DFT results

GeSe$_{2}$ (Fdd2, No. 43), (110) surface by r2SCAN+rVV10 → semilocal EA 4.15 eV, semilocal IP 5.98 eV
HgCd$_{4}$Te$_{5}$ (R3m, No. 160) by HSE06+D3 → heat of formation -0.41 eV atom⁻¹
Ba$_{2}$F$_{5}$ (Ibam, No. 72) by r2SCAN+rVV10 → volumetric mass density 5.27 g/cm3, energy relative to the most stable decomposition products 9 meV per atom, atomization energy per atom 4.90 eV atom⁻¹, DOS at E$_{F}$ 0.13 per eV per atom
Pd3Cu (I4/mmm) by r²SCAN → modulus of elasticity in shear 51 GPa, Young's modulus 140 GPa